Computed values

B2 ScCu was studied in PBEsol (remark: not checked against measurements), where its squared free-carrier (Drude) plasma energy equals 27.5 eV².
interstitial H in amorphous InGaZnO4 (cooled at 3 K/ps) (charge -1, as a hydroxyl whose O is bonded to Ga at 1.93 Å, In at 2.25 Å, Zn at 2.27 Å, with the next O 1.67 Å from H) was studied in r2SCAN (remark: a learned potential made the glass; this method's wavenumbers just missed their lab check), where its harmonic vibrational frequency of the O-H stretch equals 2719 cm⁻¹, its bond length d(O-H) equals 1.018 Å and its Bader charge on H equals 0.62 e.
Within HSE06 on r²SCAN geometries, a metal with a share of the trapped electrons at interstitial H (charge -1; with two electrons trapped on metals) in amorphous indium-zinc oxide (1:2 In:Zn) (remark: such values missed their lab check, which had only other elements; a learned potential made the glass; most sites may ionize in a larger cell; some sites include a lasting rearrangement of the glass; most sites are probably less stable than at charge +1) is found to have a ¹¹⁵In NMR quadrupolar coupling magnitude abs(C_Q), averaged over 9 In sites of 314 MHz, a magnitude of the ¹¹⁵In NQCC C_Q, lowest of 9 In-occupied sites of 223 MHz, a max abs(C_Q) for ¹¹⁵In over 9 sites where that atom is In of 527 MHz and a 1σ variation over 9 In sites in the unsigned ¹¹⁵In NMR quadrupolar coupling C_Q of 103 MHz.
The reaction Ga(OCH3)2* + F* + Si(CH3)3(OCH3)(g) → Ga(OCH3)3* + SiF(CH3)3(g) at a top Ga atom (originally bonded to 5 F) on GaF3(01-12) at its fivefold site (2.01 nm² cell) was studied in HSE06-D3(BJ)//r²SCAN+rVV10 (remark: not checked against measurements; a state may be metastable), where its ΔE_rxn for the ligand-uptake step equals 0.14 eV.
A Ga atom (neighbours O at 1.81, 1.83, 1.86 and 1.94 Å; nearest metal In at 2.98 Å; 5.4 Å from the defect) at an O vacancy holding one H (charge 0; as H on metal; the missing O was bonded to 3 In; nearest metals In at 2.0 Å, In at 2.2 Å, In at 2.4 Å, Zn at 3.4 Å and Zn at 3.5 Å) in non-crystalline In–Ga–Zn oxide with [In]:[Ga]:[Zn] = 3:1:2 was studied in HSE06 on r²SCAN geometries (remark: not checked against measurements; a learned potential made the glass; it may ionize in a larger cell; this method's Ga and In couplings were 30 to 70% too small in two measured radicals; the isotropic part lacks core polarization; this form is never the stable one in HSE06), where its isotropic hyperfine parameter for ⁶⁹Ga equals 113 MHz, its ⁶⁹Ga principal hyperfine coupling (smallest in magnitude) equals 110 MHz, its intermediate-magnitude ⁶⁹Ga A-tensor principal component equals 110 MHz and its principal ⁶⁹Ga HFCC (largest in magnitude) equals 120 MHz.
the reactant complex of the gas-phase ligand exchange IrCl3 + Zn(C2H5)2 → Ir(C2H5)Cl2 + Zn(C2H5)Cl (triplet) was studied in ωB97X-D3(BJ), where its entropy difference ΔS vs. free reactants (298 K, 1 bar) equals -156.1 J/(mol K), its internuclear distance R(Cl–Zn) of the additional bond between the two reactant fragments equals 2.36 Å, its MBO(Cl–Zn) for the additional bond between reactants 1 and 2 equals 0.50, its sum of Hirshfeld atomic charges Σq over the fragment from reactant 1 equals -0.31 e and its total spin population on the atoms of the first reactant equals 1.02.
Within rev-vdW-DF2, the elementary step SiICH2CHCH2* → SiCH2CHCH2* + I* on the Si-terminated (011) surface of MnP-type RhSi (axes b < a < c) (remark: not checked against measurements) is found to have a reaction energy for separately adsorbed reactants and products of -0.04 eV.
O_i in a-In-Ga-Zn-O (In:Ga:Zn = 4:2:3) (at a site where it rests at charge 0 as a peroxide ion, with O bonded to Zn at 1.91 Å, Zn at 2.05 Å, and O bonded to In at 2.13 Å, In at 2.28 Å, In at 2.52 Å) was studied in HSE06 (relaxed in HSE06) (remark: a learned potential made the glass; not checked against measurements, and a related check on crystals missed; the RPA puts such levels lower in energy; one site in one model), where its E_CBM - E(2-/0) equals 0.31 eV.
Within HSE06+rVV10 on r²SCAN+rVV10 geometries, h-BN monolayer, free-standing, with a 21.8° tilt grain boundary of 5- and 7-membered rings with like-atom B-B bonds, and one Ni atom (remark: the same calculation in r2SCAN+rVV10 missed its lab check) is found to have an adsorption energy at the most stable site, relative to the isolated atom (positive = bound) of 0.75 eV, a saddle-point energy for permeation relative to the free atom of 0.85 eV, a relative energy of the deepest site (zero: adatom on pristine sheet) of -0.52 eV and an energy of the penetration transition state referenced to the adatom on the pristine sheet of 1.08 eV.
Within r²SCAN+rVV10, polar orthorhombic (Pca21) Hf0.5Zr0.5O2 with Mg on 3.12% of the cation sites and compensating vacancies on 1.56% of the O sites ((111) film at -2% biaxial strain, one quasi-random Zr16Hf15MgO63 cell) is found to have a Z*(Mg), mean of 2.25 e, a Z*(Hf), mean of 5.21 e, a Z*(Zr), mean of 5.30 e and a Z*(O), mean of -2.62 e.
Within ωB97X-D3(BJ), the product complex of the gas-phase reaction CoCp(CO)2 + Si(NH2)4 → Co(NHSi(NH2)3)(CO)2 + CpH (singlet; second reactant: a molecular model of an amino group; surface modeled: silicon nitride) is found to have an entropy difference ΔS vs. free reactants (298 K, 1 bar) of -148.3 J/(mol K), an internuclear distance R(Co–N) of the additional bond between the two reactant fragments of 2.02 Å, a MBO(Co–N) for the additional bond between reactants 1 and 2 of 0.52 and a sum of Hirshfeld atomic charges Σq over the fragment from reactant 1 of -0.02 e.
An ordered monolayer of the phosphonic acid C18H39O3P (R-PO(OH)2 → RPO3H* + ½ H2, R = octadecyl) on bare Ag(111) (3.47 molecules per nm², 1 per cell) was studied in rev-vdW-DF2 (remark: this kind of calculation missed its lab check; such changes were mostly too negative), where its coating-induced work function change equals -0.60 eV.
An ordered monolayer of the sulfonic acid C4H10O3S (R-SO3H → RSO3* + ½ H2, R = butyl) on clean tungsten (110) surface (4.04 molecules per nm², 2 per cell) was studied in BEEF-vdW on rev-vdW-DF2 geometries (remark: not checked against measurements), where its average reaction energy per adsorbate (uncoated surface and gas as reference, negative = favourable) equals -2.30 eV and its bare-surface work function Φ0 equals 5.07 eV.
MoCl5 adsorbed on a full inhibitor layer of pentanenitrile (bound by BuCN → C5H8N* + ½ H2; 2.6 per nm²), less one molecule per cell, on bare Mo(110) (1.54 nm² cell) was studied in transition-state theory on rev-vdW-DF2//r²SCAN+rVV10 (remark: not checked against measurements; with estimated vibrations), where its Arrhenius activation energy Ea,des for desorption of the intact molecule, T = 400 °C equals 5.40 eV, its base-10 logarithm of the rate constant for desorption of the intact molecule in s⁻¹ at 250 °C equals -34.0, its base-10 logarithm of the rate constant for desorption of the intact molecule in s⁻¹ at 400 °C equals -22.4 and its base-10 logarithm of the rate constant for desorption of the intact molecule in s⁻¹ at 550 °C equals -15.1.
monoclinic (P21/c) Hf0.5Zr0.5O2 with Si on 3.12% of the cation sites and uncompensated vacancies on 1.56% of the O sites (stress-free, one quasi-random Zr16Hf15SiO63 cell) was studied in r²SCAN+rVV10 (remark: not checked against measurements), where its shortest axis of the pseudocubic unit cell equals 5.090 Å, its intermediate pseudocubic lattice parameter equals 5.184 Å and its largest pseudocubic lattice parameter equals 5.284 Å.
the gas-phase dissociative ionization e⁻ + CHF2Cl → CF2Cl⁺ + H + 2 e⁻ was studied in B2GP-PLYP-D3(BJ)//ωB97X-D3(BJ) (remark: this method's mean absolute error is over its lab check's limit), where its thermochemical reaction threshold ΔE(0 K) equals 12.72 eV.
Within r²SCAN on r²SCAN+rVV10 geometries, an isolated slab with 4 metal-atom layers built from bulk ferroelectric Pca21 Hf0.5Zr0.5O2 in the (001) orientation (polar axis c, Hf and Zr in alternate planes, with 2 H2O taken up on each face per 26 Å² cell, faces named by its polarization as cut) (remark: not checked against measurements; the film left that phase as it relaxed, and what it became depends on the search) is found to have a slab energy in excess of the bulk crystal and free H2O at 0 K, divided by the total area of both surfaces of -0.201 J/m² and a relative energy (references: bulk monoclinic P21/c and free H2O, 0 K) of -27.6 meV per cation.
F_i in WO3 (tungstic oxide) (space group P21/c) was studied in r2SCAN (remark: the spin is unsure; a lower state may be missing), where its number of unpaired electrons in the +2 charge state equals 1, its number of unpaired electrons in the +1 charge state equals 0.0, its number of unpaired electrons in the -1 charge state equals 0.0 and its F site-projected magnetic moment inside the PAW augmentation sphere, defect charge +2 equals 0.00 μB.
Within ωB97X-D3(BJ), gaseous InCl2(AsH3)⁺ (singlet, cation of: (arsine)dichloroindium) is found to have a Hirshfeld charge of the indium atom of 0.72 e, a Hirshfeld (stockholder) charge of each Cl atom of -0.13 e and a Hirshfeld charge on the arsine ligand of 0.54 e.
LaPd2Al3 (space group P6/mmm) (r2SCAN structure) was studied in LAK, where its average carrier speed at the Fermi level equals 7.59 ×10⁵ m/s.
gaseous Ta(NEt2) (name: (diethylamido)tantalum) was studied in binary-encounter-Bethe (BEB) theory on Hartree-Fock orbitals with an ωB97M-V threshold (remark: not checked against measurements; its ionization threshold is unsure; Hartree-Fock's electronic state may differ from DFT's), where its total electron-impact ionization cross section Q_ion(50 eV) equals 18.5 Å², its total electron-impact ionization cross section Q_ion(70 eV) equals 19.1 Å², its total electron-impact ionization cross section Q_ion(100 eV) equals 18.3 Å², its total electron-impact ionization cross section Q_ion(200 eV) equals 14.2 Å², its total electron-impact ionization cross section Q_ion(500 eV) equals 8.24 Å² and its total electron-impact ionization cross section Q_ion(1000 eV) equals 4.97 Å².
Os on Hf's site in monoclinic HfO2 (space group P21/c) (net spin 2 μB at charge 0 and 1 μB at charge -1) was studied in DD-r²SCAN (remark: the host also self-traps holes; such values missed their lab check), where its Eem for hole capture at q = -1 (vertical, if radiative) equals 3.09 eV and its vertical photoionization energy for hole emission from charge state 0 equals 4.87 eV.
An O atom (bonded to 2 In and 1 Zn; 3.22 Å from the defect) at an O vacancy holding one H (charge +1; as H on metal; the missing O was bonded to 3 In; nearest metals In at 1.8 Å, In at 2.2 Å, In at 2.3 Å, In at 3.2 Å and In at 3.6 Å) in amorphous In-Ga-Zn oxide (In:Ga:Zn = 10:1:1) was studied in r2SCAN (remark: not checked against measurements; a learned potential made the glass; without the cell's charged background, about 0.2 eV higher per unit of positive charge; with the core hole its sign may differ), where its initial-state O 1s core-level binding energy shift relative to the O average in the defect-free film equals -0.53 eV and its O 1s binding energy shift in the initial-state approximation, relative to the same atom without the defect equals -0.03 eV.
N at the coincidence interface of Ir(111) with Ti-terminated TiN(111) (one solute atom per 1.02 nm², matched at 16:13 surface cells, rotated by 13.9°, TiN strained by 0.8% and 0.8%) was studied in r2SCAN (remark: this method missed its lab check; an idealized interface, with no sites tried inside the TiN; the conductor would break within itself first), where its Rice-Wang change in cleavage work per impurity atom (negative when embrittling), impurity left on the TiN side of the cleaved interface equals -2.90 eV and its W_sep(segregated) − W_sep(clean) per unit area, solute on the TiN fracture surface equals -0.45 J/m².
HBr on H-terminated Si0.5Ge0.5(100)-(2×1), with one H per dimer atom (coverage 0.82 per nm², intact) was studied in RPBE-D3//r²SCAN+rVV10 (remark: not checked against measurements; one random arrangement of the alloy), where its adsorption energy (negative if bound) equals -0.21 eV.
Within B2GP-PLYP-D3(BJ)//ωB97X-D3(BJ), the gas-phase dissociative electron attachment e⁻ + SbOF → SbF⁻ + O (remark: not checked against measurements) is found to have a thermochemical reaction threshold ΔE(0 K) of 3.53 eV.
the gas-phase dissociative ionization e⁻ + acac → CH3C(O)CHCO + CH3⁺ + 2 e⁻ (parent molecule: the neutral radical of the acetylacetonato ligand) was studied in B2GP-PLYP-D3(BJ)//ωB97X-D3(BJ) (remark: not checked against measurements), where its thermochemical reaction threshold ΔE(0 K) equals 10.83 eV.
Within one-shot HSE06 on r²SCAN+rVV10 orbitals and geometries, a slab model of the monoclinic ZrO2 (011) surface (P21/c, free-standing, 10 cation layers) (bare) (remark: not checked against measurements; the k-mesh can miss a band edge) is found to have an ionisation energy I (mean of top and bottom faces) of 7.05 eV, a depth of the conduction band minimum below the vacuum level, averaged over both faces of 1.68 eV and a computed bandgap energy (counting any surface states) of 5.37 eV.
Within HSE06 on r²SCAN geometries, an O atom (neighbours Ga at 1.89 Å (which has 4 O), Ga at 1.89 Å (4 O), Ga at 1.94 Å (3 O); 3.2 Å from the defect) at an O vacancy holding one H (charge 0; as H on metal; the missing O was bonded to 1 In and 2 Ga; nearest metals Ga at 1.8 Å, Ga at 2.0 Å, In at 2.1 Å, Ga at 3.6 Å and Ga at 3.6 Å) in amorphous indium-gallium oxide (1:5 In:Ga) (remark: a learned potential made the glass; it may ionize in a larger cell; this form is never the stable one in HSE06) is found to have a Ns↑ − Ns↓ in the atom's PAW sphere of 0.011 electrons and a p spin population ρp inside the atom's PAW sphere of 0.036 electrons.
a pair of neutral K and Ir atoms in vacuum (lowest electronic state found, relative to the separate atoms) was studied in scalar-relativistic MP2 (remark: not checked against measurements), where its interaction potential at an internuclear distance of 0.4 Å equals 3881.2 eV, its interaction potential at an internuclear distance of 0.45 Å equals 2730.6 eV, its interaction potential at an internuclear distance of 0.5 Å equals 1968.3 eV, its interaction potential at an internuclear distance of 0.6 Å equals 1093.7 eV, its interaction potential at an internuclear distance of 0.7 Å equals 639.4 eV and its interaction potential at an internuclear distance of 0.8 Å equals 376.8 eV.
the N2 adsorbate on ruthenium (0001) with ethylbenzene preadsorbed at an areal density of 1.3 nm⁻² (1.59 nm² cell, PhEt: ethylbenzene) was studied in rev-vdW-DF2 (remark: this method missed its lab check on clean surfaces), where its adsorption energy E_ads (negative = bound) equals -0.73 eV.
Within RPBE//r²SCAN+rVV10, the etch reaction CoCl2(s) + PEt3(g) → CoCl2(PEt3)(g) of bulk CoCl2 crystal (space group R-3m) (remark: only r2SCAN+rVV10 has a lab check's verdict; another spin state is close in energy) is found to have an overall reaction energy per removed atom of -0.42 eV.